Simulation summary

With HSE06-D3(BJ)//r2SCAN+rVV10 with a ωB97M-V cluster correction, we obtain for the etch step (*Si)Ge(OH)3 + HCl(g) → *SiH + GeCl(OH)3(g) (HCl breaking the last Ge-Si back bond) on Si(111) with a monolayer of H (one on each outermost Si atom) (periodic slab with a lateral area of 1.15 nm²) (remark: not checked against measurements) an E$_{ads}$ of the reactant (negative if bound) of -0.37 eV, a ΔE (separated reactants → separated products) of -0.04 eV, a reaction energy from separated reactants to adsorbed products of -0.38 eV and an E$_{des}$ of the gaseous product of 0.33 eV.